With PBEsol, we obtain for WRuIr2 (space group P4/mmm) (on the lattice of WRuNi2) a density of states N(E) averaged over approximately EF ± 0.2 eV of 0.446 states/eV per atom, a mean Fermi speed of 6.193 10⁵ m/s, an isotropically averaged Drude plasma energy of 6.660 eV, an ab-plane unscreened plasma frequency of 6.524 eV, an ωp ∥ c of 6.925 eV and a ρ × λ (directional average) of 8.918 10⁻¹⁶ Ω m².
With r²SCAN, we obtain for hexagonal Mo5As2P3 (space group P-6m2) (at the lattice parameters of Ta5As2P3) a density of states N(E) averaged over approximately EF ± 0.2 eV of 0.490 states/eV per atom.